F6NbSr in Fm-3m, uniaxial strain ∥ [110]: -3.6%
functional: r²SCAN
volume per atom: 21.1 A^3/atom